First-principles data

MnTa₁₈Ti₈ [No. 229] was studied in r2SCAN meta-GGA, where its highest magnetic moment on any atom equals 3.74 Bohr magnetons, its spontaneous magnetization equals 0.00 T, its abs((N_↑ − N_↓)/(N_↑ + N_↓)) at EF equals 0.00 % and its min(E_non-FM) − EFM equals -124 meV per magnetic atom.

CrF₆Sr [No. 12] was studied in r2SCAN+U (remark: the magnetic order is undecided), where its highest magnetic moment on any atom equals 1.62 Bohr magnetons, its spontaneous magnetization equals 0.23 T and its min(E_non-FM) − EFM equals 1 meV per magnetic atom.

AlMoS₅Zr [No. 160] was studied in r2SCAN+rVV10 (remark: the magnetic order is undecided), where its highest magnetic moment on any atom equals 0.17 Bohr magnetons, its spontaneous magnetization equals 0.01 T, its abs((N_↑ − N_↓)/(N_↑ + N_↓)) at EF equals 39 % and its min(E_non-FM) − EFM equals 0.0 meV per magnetic atom.

Bi₄CoPd₃Sc₄ [No. 215] was studied in r2SCAN+rVV10 (remark: the magnetic order is undecided), where its highest magnetic moment on any atom equals 0.75 Bohr magnetons, its spontaneous magnetization equals 0.02 T, its abs((N_↑ − N_↓)/(N_↑ + N_↓)) at EF equals 65 % and its min(E_non-FM) − EFM equals 4 meV per magnetic atom.

MnO₄Pt [No. 109] was studied in r2SCAN meta-GGA, where its highest magnetic moment on any atom equals 2.40 Bohr magnetons, its spontaneous magnetization equals 0.00 T and its min(E_non-FM) − EFM equals -34 meV per magnetic atom.

Mn3CoP3 [Cmcm] was studied in r2SCAN+rVV10, where its highest magnetic moment on any atom equals 3.54 Bohr magnetons, its spontaneous magnetization equals 0.00 T, its abs((N_↑ − N_↓)/(N_↑ + N_↓)) at EF equals 0.00 % and its min(E_non-FM) − EFM equals -102 meV per magnetic atom.

Na₂Ni₂O₁₂S₃ [No. 15] was studied in r2SCAN+U, where its highest magnetic moment on any atom equals 1.74 Bohr magnetons, its spontaneous magnetization equals 0.00 T and its min(E_non-FM) − EFM equals -7 meV per magnetic atom.

Ge₂Mn₂TiZr [No. 26] was studied in r2SCAN meta-GGA, where its highest magnetic moment on any atom equals 3.37 Bohr magnetons, its spontaneous magnetization equals 0.01 T, its abs((N_↑ − N_↓)/(N_↑ + N_↓)) at EF equals 20 % and its min(E_non-FM) − EFM equals -29 meV per magnetic atom.

Within r2SCAN+U, BiCaFeO₄ [No. 26] is found to have a highest magnetic moment on any atom of 3.89 Bohr magnetons, a spontaneous magnetization of 0.00 T and a min(E_non-FM) − EFM of -189 meV per magnetic atom.

Within r2SCAN meta-GGA, Ga₈Mn₂Pd [No. 123] is found to have a highest magnetic moment on any atom of 2.48 Bohr magnetons, a spontaneous magnetization of 0.02 T, an abs((N_↑ − N_↓)/(N_↑ + N_↓)) at EF of 11 % and a min(E_non-FM) − EFM of -182 meV per magnetic atom.

Pd₃TiZn₂ [No. 164] was studied in r2SCAN meta-GGA (remark: the magnetic order is undecided), where its highest magnetic moment on any atom equals 0.18 Bohr magnetons, its spontaneous magnetization equals 0.00 T, its abs((N_↑ − N_↓)/(N_↑ + N_↓)) at EF equals 0.00 % and its min(E_non-FM) − EFM equals 0.0 meV per magnetic atom.

Within r2SCAN meta-GGA, Cu₃Pd₄Ti [No. 229] is found to have a highest magnetic moment on any atom of 0.42 Bohr magnetons, a spontaneous magnetization of 0.07 T, an abs((N_↑ − N_↓)/(N_↑ + N_↓)) at EF of 49 % and a min(E_non-FM) − EFM of 15 meV per magnetic atom.

CoGa₄Pd₇ [No. 6] was studied in DFT-LDA (remark: the magnetic order is undecided), where its highest magnetic moment on any atom equals 0.53 Bohr magnetons, its spontaneous magnetization equals 0.00 T, its abs((N_↑ − N_↓)/(N_↑ + N_↓)) at EF equals 0.00 % and its min(E_non-FM) − EFM equals -2 meV per magnetic atom.

Within r2SCAN+rVV10, FeP₅Si₃ [No. 1] is found to have a highest magnetic moment on any atom of 0.63 Bohr magnetons, a spontaneous magnetization of 0.07 T, an abs((N_↑ − N_↓)/(N_↑ + N_↓)) at EF of 33 % and a min(E_non-FM) − EFM of 7 meV per magnetic atom.

LaO₃ [No. 63] was studied in r2SCAN meta-GGA (remark: the magnetic order is undecided), where its highest magnetic moment on any atom equals 0.33 Bohr magnetons, its spontaneous magnetization equals 0.00 T and its min(E_non-FM) − EFM equals -1 meV per magnetic atom.

Within r2SCAN meta-GGA, MnCr2VTe6 [R-3] is found to have a highest magnetic moment on any atom of 4.15 Bohr magnetons, a spontaneous magnetization of 0.54 T, an abs((N_↑ − N_↓)/(N_↑ + N_↓)) at EF of 88 % and a min(E_non-FM) − EFM of 50 meV per magnetic atom.